compound	case	method	remark	result
missing oxygen atom in amorphous In-Ga-Zn oxide with In, Ga and Zn in the atomic ratio 1:2:1	-	HISS	a learned potential made the glass; leaves out levels buried in the valence band	σ_sites of the occupied KS defect level, charge 0 0.39 eV
the aqueous cleavage of the Si-O bond of Si(OH)3-OGe(OH)3 (a cluster model of SiGe's oxide) by OH⁻	3 further explicit waters, etchant at 1 mol/L, associative path	r2SCAN-D4/SMD//B3LYP-D4	this method missed its lab check	ΔG‡ at 25 °C (maximum rise in G from the reactants or any prior minimum) 49.0 kJ mol⁻¹; common logarithm of the transition-state theory (TST) rate per bond per second in 1 molar etchant at 25 °C 4.2
bare Co(0001)	ordered monolayer of the phosphonic acid C12H27O3P (R-PO(OH)2 → RPO3H* + ½ H2, R = dodecyl), 3.17 molecules per nm², 1 per cell	BEEF-vdW on rev-vdW-DF2 geometries	not checked against measurements; uncertain by about 0.2 μB	adsorption-induced change in the spin magnetic moment of the ferromagnetic slab 0.1 μB per molecule
m-HfO₂	interstitial copper atom (Cuᵢ), net spin 1 μB at charge 0 and 0 μB at charge -1	DD-r2SCAN + one-dimensional multiphonon theory with HSE06 coupling	one charge is never the lowest (negative U); such values missed their lab check badly, and real capture can be far faster	electron trapping cross-section at 300 K, direct multiphonon mechanism, trap charge 0 before capture 1.2e-14 cm²
the gas-phase reaction [Sn(OH)4]2 → 2 Sn(OH)4	-	a collision-limit estimate on PBE0-D3(BJ)	not checked against measurements	upper-bound log10 k(p→∞) at 200 °C, with k in s⁻¹ 7.5; upper-bound log10 k(p→∞) at 300 °C, with k in s⁻¹ 9.8; upper-bound log10 k(p→∞) at 400 °C, with k in s⁻¹ 11.4
sapphire (Al₂O₃)	hafnium atom occupying an aluminum lattice site (Hf_Al), charge +1, no free-carrier scattering, 1e20 defects/cm³, averaged over directions	PBEsol (partly with r2SCAN force constants) + T-matrix and Boltzmann transport	the same calculation in r2SCAN missed its lab check on dopants that give free carriers; may not be converged in the phonon mesh	lattice thermal conductivity at 300 K with defect scattering from the mass difference only 26.1 W/(m·K)
the gas-phase reaction ScCp3 + H2O → ScCp2(OH) + CpH	-	r2SCAN-D4//PBE0-D3(BJ)	not checked against measurements; the reactants first form a complex; the barrier from the reactants' complex may be much higher	Δ‡H (one step, 298 K, from separated reactants) -36.2 kJ mol⁻¹
the gas-phase ion-pair formation e⁻ + SiBr3I → SiBr3⁺ + I⁻ + e⁻	-	ωB97M-V//ωB97X-D3(BJ)	not checked against measurements	thermochemical reaction threshold ΔE(0 K) 7.55 eV
a-InGaZnO₄ at a low density of 4.75 g/cm³	O atom (bonded to 2 Ga and 1 Zn at 1.87 to 1.91 Å), defect-free, quenched sample 5	r²SCAN	such values missed their lab check; a learned potential made the glass	NQCC C_Q for ¹⁷O 5.89 MHz; quadrupole asymmetry parameter η 0.28
Ge (Fd-3m) doped with 0.463 at.% substitutional B (2.0×10²⁰ cm⁻³)	periodic array of neutral dopants, at the undoped r2SCAN lattice, no spin-orbit coupling, conduction band edge taken at L	LAK on r2SCAN geometries	the same calculation in HSE06 missed its lab check	theoretical Δ(EC − EV) of the pristine host with the same density p of jellium-compensated holes 0.001 eV; absorption-edge upshift ΔE (undoped host + jellium, same hole concentration p) 0.282 eV; optical mass m_opt with the acceptors replaced by host atoms and jellium at the same hole count 0.268 m₀; ħω_p (unscreened, undoped host with jellium background, equal hole density) 1.02 eV
gas-phase dissociative electron attachment e⁻ + SiMe3Cl → SiMe2Cl + CH3⁻	-	CCSD(T)//ωB97X-D3(BJ)	not checked against measurements	thermochemical reaction threshold ΔE(0 K) 3.91 eV
a-SiOCN (11 at.% H, Si₄₀O₄₀N₁₈C₁₀H₁₄ supercell)	reaction Si-C + HF → Si-F + H-C of one molecule with one Si-C bond, at one 1.86 Å bond picked as typical, with the attacked Si bonded to 2 O, 1 N and 1 C, and the leaving C to 2 H and 2 Si at angles of 109°, 110° and 112° to the bond	transition-state theory on r2SCAN+rVV10	not checked against measurements; the glass is a bond-switching model; may be several orders of magnitude too high; no tunnelling or back reaction	common logarithm of the rate constant in s⁻¹ at T = 25 °C, given a molecule neighboring the bond -11.9; log10(r/s⁻¹) for the per-bond rate r at 25 °C and an equilibrium gas pressure of 1 bar -15.9